DFT results

crystal  symmetry  system  theory  remark  result  experiment
SiTi₃  #225  -  DFT-HSE06  -  single-crystal elastic constant C44 86.95 GPa; maximum local spin moment 1.512 μ_B; polycrystalline Poisson's ratio ν (Hill average) 0.313; speed of sound (longitudinal, polycrystalline) 6.889 km/s; transverse sound velocity vt of the polycrystalline aggregate 3.592 km/s; Debye temperature (elastic) 480.9 K  -
Ag₂Pd₅Se  #107  at the lattice parameters of Pd₅Ag₂Te  PET-OMat-S (machine-learned potential)  -  single-crystal elastic constant C44 25.98 GPa; polycrystalline Poisson's ratio ν (Hill average) 0.403  -
Cr₄InNiSe₈  #216  -  DFT-PBEsol  doubtful  single-crystal elastic constant C44 18.30 GPa; maximum local spin moment 2.838 μ_B; polycrystalline Poisson's ratio ν (Hill average) 0.383; speed of sound (longitudinal, polycrystalline) 4.205 km/s; transverse sound velocity vt of the polycrystalline aggregate 1.834 km/s; Debye temperature (elastic) 226.4 K  -
Al₄CoNiRu₂  #99  -  PET-OMat-S (machine-learned potential)  -  single-crystal elastic constant C44 114.2 GPa; polycrystalline Poisson's ratio ν (Hill average) 0.270; speed of sound (longitudinal, polycrystalline) 6.602 km/s; transverse sound velocity vt of the polycrystalline aggregate 3.706 km/s; Debye temperature (elastic) 525.5 K  -
As₂CdCuLu  #156  -  PET-MAD-S 1.6 (machine-learned potential)  -  single-crystal elastic constant C44 11.57 GPa; polycrystalline Poisson's ratio ν (Hill average) 0.332; speed of sound (longitudinal, polycrystalline) 3.589 km/s; transverse sound velocity vt of the polycrystalline aggregate 1.799 km/s; Debye temperature (elastic) 216.0 K  -
Al3SbO7  R3m  on the lattice of Al3PO7  MACE-MPA-0 (machine-learned potential)  -  single-crystal elastic constant C44 94.33 GPa; polycrystalline Poisson's ratio ν (Hill average) 0.342; speed of sound (longitudinal, polycrystalline) 7.383 km/s; transverse sound velocity vt of the polycrystalline aggregate 3.617 km/s; Debye temperature (elastic) 553.4 K  -
Ti2WCu6  P6/mmm  -  EAM (force field)  -  single-crystal elastic constant C44 28.02 GPa; polycrystalline Poisson's ratio ν (Hill average) 0.328; speed of sound (longitudinal, polycrystalline) 4.640 km/s; transverse sound velocity vt of the polycrystalline aggregate 2.347 km/s; Debye temperature (elastic) 326.2 K  -
Rh₂Si₂U  #129  -  PET-OMat-S (machine-learned potential)  -  single-crystal elastic constant C44 62.66 GPa; polycrystalline Poisson's ratio ν (Hill average) 0.334; speed of sound (longitudinal, polycrystalline) 4.852 km/s; transverse sound velocity vt of the polycrystalline aggregate 2.422 km/s; Debye temperature (elastic) 317.8 K  -
Ag₂AlTi  #123  -  HSE12  -  single-crystal elastic constant C44 71.81 GPa; maximum local spin moment 1.188 μ_B; polycrystalline Poisson's ratio ν (Hill average) 0.333; speed of sound (longitudinal, polycrystalline) 4.652 km/s; transverse sound velocity vt of the polycrystalline aggregate 2.327 km/s; Debye temperature (elastic) 303.2 K  -
Co₃Fe₄  #139  -  MEAM (force field)  -  single-crystal elastic constant C44 153.8 GPa; polycrystalline Poisson's ratio ν (Hill average) 0.322  -
MgPb₃Se₆Sn₂  #156  -  PET-OMat-S (machine-learned potential)  -  single-crystal elastic constant C44 35.67 GPa; polycrystalline Poisson's ratio ν (Hill average) 0.293; speed of sound (longitudinal, polycrystalline) 3.382 km/s; transverse sound velocity vt of the polycrystalline aggregate 1.829 km/s; Debye temperature (elastic) 200.8 K  -
Co₄Fe₃Ni₅  #123  -  MACE-MPA-0 (machine-learned potential)  -  single-crystal elastic constant C44 119.3 GPa; polycrystalline Poisson's ratio ν (Hill average) 0.305; speed of sound (longitudinal, polycrystalline) 5.861 km/s; transverse sound velocity vt of the polycrystalline aggregate 3.104 km/s; Debye temperature (elastic) 461.2 K  -
Ag₄La₅Sn  #123  -  PET-OMAD-S (machine-learned potential)  doubtful: it relaxed to a cell whose proportions differ from the given one's by over 8%  single-crystal elastic constant C44 22.79 GPa; polycrystalline Poisson's ratio ν (Hill average) 0.409  -
CdIrRh₆  #123  -  DFT-PBEsol  -  single-crystal elastic constant C44 148.2 GPa; polycrystalline Poisson's ratio ν (Hill average) 0.281; speed of sound (longitudinal, polycrystalline) 5.679 km/s; transverse sound velocity vt of the polycrystalline aggregate 3.135 km/s; Debye temperature (elastic) 430.0 K  -
HfIr₂Mn  #225  -  DFT-HSE06  -  single-crystal elastic constant C44 134.5 GPa; maximum local spin moment 4.353 μ_B; polycrystalline Poisson's ratio ν (Hill average) 0.321; speed of sound (longitudinal, polycrystalline) 4.568 km/s; transverse sound velocity vt of the polycrystalline aggregate 2.345 km/s; Debye temperature (elastic) 310.8 K  -
CeGd₂In₃  #123  -  PET-OMat-S (machine-learned potential)  -  single-crystal elastic constant C44 45.43 GPa; polycrystalline Poisson's ratio ν (Hill average) 0.292; speed of sound (longitudinal, polycrystalline) 2.860 km/s; transverse sound velocity vt of the polycrystalline aggregate 1.550 km/s; Debye temperature (elastic) 170.6 K  -
ordered InAs₀.₄Sb₀.₆  #160  -  PET-MAD-S 1.6 (machine-learned potential)  -  single-crystal elastic constant C44 18.88 GPa; polycrystalline Poisson's ratio ν (Hill average) 0.305; empirical-model Hv 3.216 GPa; speed of sound (longitudinal, polycrystalline) 3.679 km/s; transverse sound velocity vt of the polycrystalline aggregate 1.949 km/s; Debye temperature (elastic) 203.7 K  -
Ag4Al  R-3m  -  MACE-MPA-0 (machine-learned potential)  -  single-crystal elastic constant C44 22.72 GPa; polycrystalline Poisson's ratio ν (Hill average) 0.355; speed of sound (longitudinal, polycrystalline) 3.594 km/s; transverse sound velocity vt of the polycrystalline aggregate 1.705 km/s; Debye temperature (elastic) 219.9 K  -
Ti3MnPt12  Im-3m  on the lattice of MnCr3Pt12  DFT-PBEsol  -  single-crystal elastic constant C44 163.7 GPa; maximum local spin moment 3.999 μ_B; polycrystalline Poisson's ratio ν (Hill average) 0.307; speed of sound (longitudinal, polycrystalline) 5.034 km/s; transverse sound velocity vt of the polycrystalline aggregate 2.654 km/s; Debye temperature (elastic) 362.9 K  -
CaF2-type CoSi₂  -  -  DFT (LDA)  -  single-crystal elastic constant C44 98.70 GPa; polycrystalline Poisson's ratio ν (Hill average) 0.329; speed of sound (longitudinal, polycrystalline) 7.683 km/s; transverse sound velocity vt of the polycrystalline aggregate 3.881 km/s; Debye temperature (elastic) 561.5 K  C44 84 GPa (single crystal, 298 K, ultrasonic), Debye temperature 520 K (calorimetric, low-temperature specific heat)
Al₂Mn₃PdZr₂  #156  -  MACE-MPA-0 (machine-learned potential)  -  single-crystal elastic constant C44 44.33 GPa; polycrystalline Poisson's ratio ν (Hill average) 0.312; speed of sound (longitudinal, polycrystalline) 4.438 km/s; transverse sound velocity vt of the polycrystalline aggregate 2.321 km/s; Debye temperature (elastic) 303.2 K  -
Co₂InY  #194  -  MACE-MPA-0 (machine-learned potential)  -  single-crystal elastic constant C44 41.56 GPa; polycrystalline Poisson's ratio ν (Hill average) 0.309; speed of sound (longitudinal, polycrystalline) 4.412 km/s; transverse sound velocity vt of the polycrystalline aggregate 2.319 km/s; Debye temperature (elastic) 295.2 K  -
Mg4RuCu3  P4/mmm  -  PET-OMat-S (machine-learned potential)  -  single-crystal elastic constant C44 57.44 GPa; polycrystalline Poisson's ratio ν (Hill average) 0.326  -
MgRu₂Ta  #123  -  SevenNet-0 (machine-learned potential)  -  single-crystal elastic constant C44 31.70 GPa; polycrystalline Poisson's ratio ν (Hill average) 0.367; speed of sound (longitudinal, polycrystalline) 3.835 km/s; transverse sound velocity vt of the polycrystalline aggregate 1.758 km/s; Debye temperature (elastic) 234.4 K  -